DFT results

Within GW (G0W0@r²SCAN), ScZr₂O₅Br (Pmmn) is found to have a theoretical band gap Eg of 5.27 eV. Within r2SCAN meta-GGA, BaPb₂P₂ (R3̄m) is found to have a theoretical band gap Eg of 0.00 eV.